{"compound": "(101)-oriented alpha-cristobalite SiO2 with 4.9 Q3 Si-OH surface sites per nm²", "system": "band of the O-H stretch of OH bonded to Hf (the 2nd highest in wavenumber of 3 such; one mode per cell) at the reacting site before the step Hf-O-H* + SiH3(NiPr2) → Hf-O-SiH3* + HNiPr2 (earlier: HfCl4 binds at O-H and loses Cl as HCl, then H2O replaces the grafted group's Cl with OH, releasing HCl (three times)), 1.6 nm² cell", "method": "DFT (PBEsol)", "d_avg of the bonds involved in the stretching mode [angstrom]": 0.969}
{"compound": "Si(100)-(2×1), with one H on each dimer atom", "system": "band of the symmetric Si-O stretch of O bonded to C and Si (mixed with the Si-C stretch of CH2 bonded to C and Si; one mode per cell) at the reacting site after the step Si-H* + Si(nPr)(OMe)3 → Si-Si(nPr)(OMe)2* + MeOH, 1.2 nm² cell", "method": "DFT (PBEsol)", "remark": "the product may have lower forms", "d_avg of the bonds involved in the stretching mode [angstrom]": 1.656}